Simulation summary

Formula  System  Method  Remark  Result
Mo(110), with half a layer of O in threefold hollows (2×1)  C atom (in C4H10Al; bonded to 3 H and C; one of 2 alike) of reacted AlEt3 (split into C4H10Al (on O) and C2H5 (on Mo)), coverage 0.89 per nm²  r2SCAN ΔSCF on r2SCAN+rVV10 geometries  its lab check passed, but had no case like this; other products may be lower  BE(C 1s) relative to the Fermi edge with single-line experimental calibration 284.22 eV
(101) surface of α-cristobalite SiO2 with a single-silanol density of 4.9 nm⁻²  C atom (in C3H10HfNO2; bonded to 3 H and C) of the adsorbed product of the step O-Hf(NEtMe)2(OH)* + H2O → O-Hf(NEtMe)(OH)2* + HNEtMe (earlier: Hf(NEtMe)4 binds at O-H and loses NEtMe as HNEtMe, then H2O replaces the grafted group's NEtMe with OH, releasing HNEtMe), surface concentration Γ = 0.61 nm⁻²  HSE06 ΔSCF on r2SCAN+rVV10 geometries  its lab check passed, but had no case like this; the product may have lower forms  C 1s binding energy (referenced to the vacuum level of the adsorbate-free surface, calibrated to one measured line) 290.32 eV
bare NiAl(110)  C atom (in CO; bonded to O, and to Ni of the surface) of reacted COS (split into CO (on Ni) and S (on Al and Ni)), coverage 1.08 per nm²  PBEsol ΔSCF on r2SCAN+rVV10 geometries  its lab check passed, but had no case like this; other products may be lower  BE(C 1s) relative to the Fermi edge with single-line experimental calibration 286.22 eV
Ru(0001), with a full layer of H in fcc hollows  C atom (in CHF; bonded to H and F, and to 2 Ru of the surface) of reacted CF (turned into CHF (with H from the slab, on Ru)), coverage 0.99 per nm²  r2SCAN ΔSCF on r2SCAN+rVV10 geometries  its lab check passed, but had no case like this; other products may be lower  BE(C 1s) relative to the Fermi edge with single-line experimental calibration 284.70 eV